Calculated properties

r2SCAN+rVV10//rev-vdW-DF2 gives CCO(ads) → C2(ads) + O(ads) on Mo(110) at an O precoverage of 10.7 nm⁻² (supercell area of 1.12 nm²) (remark: the same calculation in rev-vdW-DF2 missed its lab check on clean surfaces' barriers; the layer has a lower arrangement that the search missed; the barrier may be too high, as the path starts above the reactants' lowest state; the layer rearranges into a higher form than its reference, and a lower one may exist) an E<sub>TS</sub> − E<sub>IS</sub>, with the adsorbed reactant as initial state of 2.17 eV and a ΔE<sub>a</sub>,app (covered − clean), with gas-phase reference states of 1.98 eV.

ωB97X-D3(BJ) predicts that gaseous AlMe2Cl (name: chlorodimethylaluminium (DMAC)) has a ZPE correction of 1.985 eV.

r2SCAN-D4//PBE0-D3(BJ) gives the gas-phase reaction Se(OMe)2 + NH3 → Se(NH2)(OMe) + MeOH (remark: not checked against measurements) a ΔH_298K for the reaction of -2.7 kJ mol⁻¹.

PBEsol predicts that the (21-32) twin boundary in hcp Hf (remark: not checked against measurements; may depend on the cell's size; the boundary is a wide layer) has a work of separation (W<sub>sep</sub>) of 3.29 J m-2.

r2SCAN + harmonic transition-state theory predicts that a Ga dangling bond (backed by two As and one O) near the interface of Al2O3 on Ga-terminated GaAs(001) (0.8 Å into the GaAs from interface 1, the upper cation-terminated (001) face of GaAs against Al2O3, total charge 0, reaction: Ga-H + HF → Ga-F + H2) (remark: one path at one site in one model; the products have a lower arrangement; only H's modes are counted, with one too many at the saddle; no tunnelling; not checked against measurements) has a reverse H/D kinetic isotope effect at 125 °C of 0.9 and a reverse H/D kinetic isotope effect at 400 °C of 1.1.

rev-vdW-DF2 predicts that the elementary step CH<sub>3</sub>CCHC(CH<sub>3</sub>)O* → CH<sub>3</sub>CCHCCH<sub>3</sub>* + O* at the Al/Ni-terminated (110) surface of NiAl (remark: this method missed its lab check) has an E<sub>TS</sub> − E<sub>IS</sub>, with the adsorbed reactant as initial state of 0.40 eV.

RPBE-D3//r2SCAN+rVV10 predicts that HF on AlN(0001), top Al atoms three-quarters NH<sub>2</sub>-terminated and one-quarter NH<sub>3</sub>-terminated (coverage 1.00 per nm², reacted: split into F (on Al) and H (on N), 1 F-H bond opened) (remark: not checked against measurements; the slab has an unscreened polarization field; other products may be lower) has an adsorption energy with surface reaction, referenced to the gas-phase molecule (exothermic negative) of -1.54 eV.

HSE06 on r2SCAN+rVV10 geometries gives a vacuum-separated Hf<sub>0.5</sub>Zr<sub>0.5</sub>O<sub>2</sub> (101) slab containing 4 cation planes and constructed from the non-centrosymmetric orthorhombic structure (space group Pca2_1) (polar axis along c, alternating Hf and Zr planes, 1 OH⁻ adsorbed on the positive surface and 1 H⁺ on the negative surface per 37 Å² cell) (remark: not checked against measurements; sensitive to the arrangement of H; the k-mesh can miss a band edge) an ionization potential (IP) on the positive-polarization side of 6.80 eV, an ionisation energy at the polarisation's negative face of 6.96 eV, a P+ surface electron affinity of 1.47 eV, an E<sub>ea</sub> (negatively polarised face) of 1.63 eV and a theoretical bandgap (counting any surface states) of 5.33 eV.

HSE06 on r2SCAN geometries predicts that an O atom (bonded to 2 In and 2 Zn; 2.51 Å from the defect) at interstitial H (charge -1; as a hydroxyl; nearest metals Ga at 2.4 Å, In at 2.4 Å, Zn at 2.5 Å, Zn at 2.7 Å and In at 3.1 Å) in amorphous In-Ga-Zn oxide (In:Ga:Zn = 2:2:1) (remark: such values missed their lab check; a learned potential made the glass; metals trap two of the electrons, and in HSE06 such forms are almost never as stable as charge +1; includes a lasting rearrangement of the glass) has a C_Q (e²qQ/h) of ¹⁷O of 3.55 MHz.

HSE06 on r2SCAN+rVV10 geometries gives an m-HfO<sub>2</sub> (010) slab in vacuum (P21/c, 6 cation layers) (2 NH<sub>3</sub>(ads) per side per cell, cell area 26 Å²) (remark: not checked against measurements) a surface energy per unit area (mean of both faces, relative to the crystal and free NH3 at 0 K) of 0.80 J m-2, an energy above the monoclinic bulk (space group P21/c), with NH<sub>3</sub> referenced to the free molecule at 0 K of 219.7 meV per cation and a ΔE per adsorbed NH<sub>3</sub> with respect to the clean film (negative when adsorption is favored) of -0.518 eV.

HSE06 on r2SCAN geometries gives an O atom (bonded to 4 Ga; to 3 Ga without the defect; 3.13 Å from the defect) at an O vacancy holding two H (charge 0; as two H on metals; the missing O was bonded to 3 Ga; nearest metals Ga at 1.8 Å, Ga at 1.8 Å, Ga at 2.5 Å, Ga at 3.1 Å and Ga at 3.5 Å) in amorphous Ga2O3 (remark: such values missed their lab check; a learned potential made the glass; the sign means little, as η is near 1) a C_Q (e²qQ/h) of ¹⁷O of -2.35 MHz.

rev-vdW-DF2 predicts that the reaction cyclo[CH2CH2CH2CH2CHCH]* → cyclo[CH2CH2CH2CHCHCH]* + H* on Ru/Si-terminated CsCl-type RuSi(110) has a d<sub>TS</sub>(C-H), breaking bond of 1.73 Å, an imaginary frequency of the transition state (magnitude, rigid slab) of 668 cm⁻¹, a net QTAIM charge on the adsorbate in the transition state of -0.21 e and a change in forward activation energy on including zero-point energy of -0.14 eV.

PBEsol ΔSCF on r2SCAN+rVV10 geometries predicts that a Si atom (in C4H10OSi; bonded to O and C, and to 2 O of the surface) of the adsorbed product of the step O-H* + O-Si(nPr)(OMe)2* → (O)2Si(nPr)(OMe)* + MeOH (earlier: Si(nPr)(OMe)3 binds at O-H and loses OMe as MeOH) on amorphous SiO2 with 4.1 OH per nm² (coverage 0.69 per nm²) (remark: its lab check passed, but had no case like this; one small patch, and a learned potential made the glass; the surface is metastable, as it has a lower form; the product may have lower forms) has a Si 2p3/2 binding energy (referenced to the vacuum level of the adsorbate-free surface, calibrated to one measured line) of 107.98 eV and a binding energy offset of the silicon 2p3/2 photoemission peak from the substrate's own peak of -0.61 eV.

ωB97X-D3(BJ) gives gaseous Ga(SiH3)2⁺ (singlet, cation of: bis(silyl)gallium) a net atomic charge of gallium in the Hirshfeld scheme of 0.60 e and a Hirshfeld charge on each silyl ligand of 0.20 e.

r2SCAN+rVV10 on r2SCAN geometries gives Cd_i in a-SiCN:H ([H] = 39 at.%) (in the 0 charge state, mean over the most stable site of each cell) (remark: not checked against measurements; the glass is a bond-switching model) a heat of solution relative to bulk Cd of 0.88 eV and an incorporation energy relative to an isolated Cd atom of -0.46 eV.

r²SCAN gives an O atom (bonded to 2 In and 2 Ga; 3.04 Å from the defect) at interstitial H (charge -1; as a hydroxyl; nearest metals Ga at 2.4 Å, Ga at 2.4 Å, In at 2.6 Å, In at 2.7 Å and In at 2.9 Å) in amorphous phase of InGaZnO<sub>4</sub> (3 K/ps quench) (remark: not checked against measurements; a learned potential made the glass; metals trap two of the electrons, and in HSE06 such forms are almost never as stable as charge +1; without the cell's charged background, about 0.2 eV higher per unit of positive charge; with the core hole its sign may differ) an initial-state contribution to the O 1s binding energy shift from the average over O atoms in the defect-free film of 0.15 eV and an initial-state O 1s core-level binding energy shift relative to the same atom in the defect-free structure of -0.08 eV.

LAK ΔSCF on r2SCAN geometries gives an O atom (of a hydroxyl; neighbours In at 2.17 Å (which has 6 O), In at 2.27 Å (5 O); H at 0.966 Å; 0.97 Å from the defect) at an O vacancy holding two H (charge +2; as one H on metal and a hydroxyl; the missing O was bonded to 2 In and 1 Ga; nearest metals Ga at 1.8 Å, In at 2.2 Å, In at 2.4 Å, Ga at 3.4 Å and Zn at 3.5 Å) in amorphous In-Ga-Zn oxide (In:Ga:Zn = 3:1:2) (remark: a learned potential made the glass; without the cell's charged background, about 0.2 eV higher per unit of positive charge) an O 1s core-level binding energy shift relative to the O average in the defect-free film of 1.43 eV.

LDA on PBEsol geometries predicts that randomly distributed B interstitials in cubic elemental rhodium (Rh) (No. 225) (concentration of 2.9 per 100 host sites) has a N(E<sub>F</sub>) of 1.2 states/(eV atom).

binary-encounter-Bethe (BEB) theory on Hartree-Fock orbitals with an ωB97M-V threshold gives gaseous AsFBr (name: bromofluoroarsenic) (remark: not checked against measurements) a total ionisation cross section σ<sub>ion</sub> for 10 eV electrons of 0.138 Å², a total ionisation cross section σ<sub>ion</sub> for 12 eV electrons of 0.404 Å², a total ionisation cross section σ<sub>ion</sub> for 15 eV electrons of 1.56 Å², a total ionisation cross section σ<sub>ion</sub> for 20 eV electrons of 3.38 Å², a total ionisation cross section σ<sub>ion</sub> for 30 eV electrons of 5.86 Å² and a total ionisation cross section σ<sub>ion</sub> for 50 eV electrons of 7.76 Å².

rev-vdW-DF2 gives the band of the rock of NH2 bonded to Si (the lower in wavenumber of 2 such; one mode per cell) at the reacting site after the step N-H* + HfCp(NMe2)3 → N-Hf(C5H5)(NMe2)2* + HNMe2 on β-Si<sub>3</sub>N<sub>4</sub>(0001) functionalized with NH<sub>2</sub> at 6.0/nm² and NH at 6.0/nm² (1.5 nm² surface cell) (remark: not checked against measurements; the product may have lower forms; less sure, as it couples to atoms that were held) an IR intensity per cell with the field normal to the surface of 14 km/mol.

HSE06 (relaxed in HSE06) gives a-In-Zn-O (In:Zn = 5:1) containing an O_i defect (E<sub>F</sub> − E<sub>CBM</sub> = 0, Δμ = 0 with respect to ½O<sub>2</sub>) (remark: a learned potential made the glass; not checked against measurements, and a related check on crystals missed) a σ(E<sub>f</sub>) over sites, q = 0 of 0.21 eV, a σ(E<sub>f</sub>) over sites, q = -1 of 0.28 eV and a σ(E<sub>f</sub>) over sites, q = -2 of 0.29 eV.

transition-state theory with Eckart tunneling on ωB97M-V//ωB97X-D3(BJ) predicts that the gas-phase ligand exchange SiHCl3 + Al(N(CH3)2)3 → SiCl3N(CH3)2 + AlH(N(CH3)2)2 (remark: not checked against measurements; part of the path wasn't followed, so the barrier may be higher; a far lower saddle may exist) has a log₁₀ reaction probability per collision (100 °C, high-pressure limit) of -7.7, a log₁₀ reaction probability per collision (200 °C, high-pressure limit) of -7.4, a log₁₀ reaction probability per collision (300 °C, high-pressure limit) of -7.2 and a log₁₀ reaction probability per collision (400 °C, high-pressure limit) of -7.0.

HSE06 on r2SCAN+rVV10 geometries gives the 180° domain wall on (100) in polar orthorhombic (Pca21) Hf<sub>0.5</sub>Zr<sub>0.5</sub>O<sub>2</sub> (with the tetragonal pattern reversed and the polar layers in register, cations ordered in planes that alternate along b) (remark: not checked against measurements) a theoretical bandgap (of a single domain, on the supercell's k-mesh) of 5.72 eV, a theoretical bandgap (with the walls, on the supercell's k-mesh) of 5.53 eV, a valence band maximum relative to that of a single domain of 0.14 eV and a conduction band minimum relative to that of a single domain of -0.06 eV.

LAK + Boltzmann transport with a constant mean free path predicts that Nb3Ga2 (P4/mbm) (r2SCAN structure) (remark: the same calculation in r2SCAN missed its lab check; so anisotropic that a polycrystal's value can lie far from the mean) has an ordinary R<sub>H</sub> at 295 K (H ∥ a, low-field limit, negative if electron-like) of 6.26 ×10⁻¹⁰ m³/C, an ordinary weak-field Hall coefficient at 295 K with the field along the c axis (negative for electron-like carriers) of -3.54 ×10⁻¹⁰ m³/C and a direction-averaged ordinary low-field Hall coefficient R<sub>H</sub> at 295 K (negative for electrons) of 2.99 ×10⁻¹⁰ m³/C.

r2SCAN-D4//ωB97X-D3(BJ) predicts that the gas-phase dissociative ionization e⁻ + Fe(iPr-amd) → Fe⁺ + iPr-amd + 2 e⁻ (iPr-amd: N,N'-diisopropylacetamidinato) (remark: not checked against measurements; a ground state's spin is unsure) has a thermochemical reaction threshold ΔE(0 K) of 10.83 eV.

harmonic transition-state theory on RPBE//rev-vdW-DF2 predicts that the fragmentation of surface-bound Al(N(CH<sub>3</sub>)<sub>2</sub>)3F into Al(N(CH<sub>3</sub>)<sub>2</sub>)2F and N(CH<sub>3</sub>)<sub>2</sub> adsorbates on the (110) face of RhAl with a mixed aluminum–rhodium top layer (remark: DFT didn't follow the whole path) has a log10(k<sub>f</sub>/s⁻¹) at 200 °C of 8.3, a log10(k<sub>f</sub>/s⁻¹) at 300 °C of 9.0, a log10(k<sub>f</sub>/s⁻¹) at 400 °C of 9.5 and a log10 of the site-normalized backward rate constant in s⁻¹ at unit coverages, 300 °C of 0.8.

optB88-vdW//rev-vdW-DF2 gives the (101) surface of TiSi (Pnma) (outer planes as cut: Ti/Ti/TiSi/Si at depths of 0.0/0.4/1.4/1.8 Å, axes: 6.5 × 3.6 × 5.0 Å) (remark: not checked against measurements) a work function φ of 3.85 eV.

rev-vdW-DF2 predicts that CH2NCC adsorbed on the Ni/Si termination of NiSi(111) has a nearest-neighbour C_ads–Si_surf distance of 1.88 Å, a nearest-neighbour C_ads–Ni_surf distance of 1.99 Å, a nearest-neighbour N_ads–Si_surf distance of 1.85 Å, a C–C bond distance in the adsorbate of 1.43 Å, a length of the longest C-N bond within the adsorbed species of 1.43 Å and a d(C–H) in the adsorbate of 1.10 Å.

r2SCAN+rVV10 predicts that Th at the coincidence interface of Ir(111) with two sheets of graphene (one solute atom per 0.83 nm², matched at 13:16 surface cells, rotated by 13.9°, graphene strained by -0.5% and -0.5%) (remark: not checked against measurements; an idealized interface, with no sites tried inside the graphene) has a free-surface segregation energy from a substitutional site in bulk Ir (negative if bound) (solute on the graphene fracture surface) of 3.33 eV.

transition-state theory on RPBE//r2SCAN+rVV10 gives the reaction GaCl3(g) → GaCl2* + Cl* (dissociative adsorption) at the two atoms of one dimer (bare Si and bare Si) on otherwise Cl-covered Si(001)-2×1 (2.36 nm² cell) (remark: r2SCAN+rVV10 missed its lab check on barriers; the saddle may be that of another motion) a log10 r (r in s⁻¹ per free site), from the gas phase at 1 Torr and 600 °C of -0.1, a log10 r (r in s⁻¹ per free site), from the gas phase at 1 Torr and 800 °C of 0.3 and a log10 r (r in s⁻¹ per free site), from the gas phase at 1 Torr and 1000 °C of 0.5.

ωB97M-V/SMD//B3LYP-D4 predicts that the reaction CH<sub>3</sub>C(O)OOH + SiH<sub>3</sub>(GeH<sub>3</sub>) → CH<sub>3</sub>COOH + SiH<sub>2</sub>(OH)(GeH<sub>3</sub>) in aqueous solution (1 M in pure H2O, no dissociation, no explicit solvent waters) (remark: checked against only a few measurements) has a Gibbs free energy of reaction at 25 °C of -410.6 kJ mol⁻¹ and an electronic energy change of the reaction of -419.2 kJ mol⁻¹.

transition-state theory on r2SCAN+rVV10 gives 3-hexyne adsorbed on clean C54-TiSi<sub>2</sub>(001) (surface cell area 1.57 nm²) (remark: not checked against measurements; the adsorbed molecule has a nearly broken bond; the slab has a lower form) an Arrhenius activation energy of molecular desorption at 250 °C of 3.00 eV, a log10(ν<sub>des</sub> / s⁻¹) for desorption of the intact molecule at 250 °C of 20.0, a log10 of the molecular desorption rate constant in s⁻¹ at 150 °C of -15.8, a log10 of the molecular desorption rate constant in s⁻¹ at 250 °C of -8.9, a log10 of the molecular desorption rate constant in s⁻¹ at 350 °C of -4.3 and a log10 of the molecular desorption rate constant in s⁻¹ at 450 °C of -1.0.